Simulation summary

compound  symmetry  case  theory  remark  result
ZnBeS2  I-42d, No. 122  -  r2SCAN+rVV10  -  ΔEf -1.10 eV per atom
LiMnO4  Cmcm  -  r2SCAN  -  G 23 GPa; E 56 GPa
KBa3Zr2Nb2O12  P-4m2, No. 115  -  r2SCAN  -  ΔEf -3.28 eV per atom
KAu  P63/mmc  -  r2SCAN+rVV10  -  average volume per atom 32.6 Å3/atom
Sc3Hf2TaB12  P6/mmm, No. 191  -  r2SCAN  -  compression modulus 233 GPa
CaRuO4  Pbcn, No. 60  -  r2SCAN  -  maximum local moment m_max 0.84 μB; saturation magnetization 0.00 T; energy of the lowest non-ferromagnetic order relative to the ferromagnetic state -18 meV per magnetic atom
(100)-oriented Cu2Pt4SiB2S10 surface  Pmna, No. 53  -  r2SCAN  -  surface energy γ 0.78 J/m^2
CsLaIn4I8  P1, No. 1  -  r2SCAN+rVV10  -  theoretical minimum vertical gap between the valence and conduction bands 2.27 eV
Na2MgMnF6  P21/c, No. 14  -  r2SCAN+U  -  G 36 GPa; E 93 GPa
NaIn3S5  Pbam, No. 55  -  r2SCAN  -  average volume per atom 21.5 Å3/atom
MgZnSi2As4  I-4, No. 82  -  r2SCAN, averaged at 300 K, over all directions  -  average hole effective mass 0.41 m₀
Sc3SiB5  Amm2, No. 38  -  r2SCAN+rVV10  -  net magnetization 0.00 μB per atom
MgAl2Te4  I-42m  -  r2SCAN+rVV10  -  compression modulus 34 GPa
Li2Ti3Pd2AuIn3  I4mm, No. 107  -  HSEsol  the magnetic order is undecided  net magnetization 0.03 μB per atom
Tl2RhIrS4  P-3m1, No. 164  temperature: 300  PET-OMAD, anharmonic (SCPH), on a structure that the potential relaxed and DFT didn't  -  static frequency of the softest supercell mode at room temperature from SCPH with an MLIP 13 cm^-1; static frequency of the softest cell-doubling mode at room temperature (SCPH, machine-learned potential) 13 cm^-1; degree of anharmonicity at room temperature with zero-point vibrations included (SCPH, ML potential) 0.22; F_vib(300 K, SCPH, MLIP) -27.8 meV/atom; onset temperature of phonon stability (SCPH, ML potential) 0.0 K; lattice anharmonicity σ at room temperature (SCPH with a machine-learned force field, zero-point effects omitted) 0.21
AgAl3As2Se2  P-4m2, No. 115  -  PBEsol, with the gap widened to HSE06's  -  ε∞ (scissor-corrected to the HSE06 gap) 6.9; static relative permittivity εr with the bandgap opened to match HSE06 9.1
Mg3N2  P63/mmc, No. 194  temperature: 300  r2SCAN  -  lattice thermal conductivity κL in the c direction at room temperature from the phonon BTE with the r2SCAN functional 15.01 W m-1 K-1
SrSnN2  P212121  -  r2SCAN  -  average volume per atom 16.7 Å3/atom
GdMnFeO5  Pbam, No. 55  -  r2SCAN  -  net magnetization 0.62 μB per atom
chalcopyrite-type CuPN2  -  carriers: holes  PBEsol, with HSE06's band energies  -  acoustic scattering fraction of the p-type resistivity ρac/ρ (nearest 5%) 5 %; m*_DOS,h (HSE06 bands) 6.27 m₀
Ba6HgMn4O15  R32  temperature: 300  HSE06  -  relative contribution of four-phonon processes to the scattering of heat-carrying modes at room temperature, from the Boltzmann transport equation with HSE06 16.8 %; κ-weighted median phonon MFP (HSE06, BTE, 300 K) 9.7 nm
(001)-oriented CsBaAsSe4 surface  Pnma, No. 62  -  r2SCAN+rVV10  -  ionization potential 4.61 eV
Y2Sc3Se5  R-3m, No. 166  -  linear response in r2SCAN  -  total EPC strength 1.11
CuAuGaAlTe4  I-4  temperature: 600, bands: hse06, carriers: holes, doping: 19  strained cells' stresses (r2SCAN+rVV10)  -  longitudinal modulus M passed to AMSET 90 GPa